We ran vdW-DF2 on TaTiS2Se2 (P3m1) and found that its calculated band gap is 0.00 eV.